DFT results

1. ZnPt2O5 (No. 62): HSE calculated band gap 3.24 eV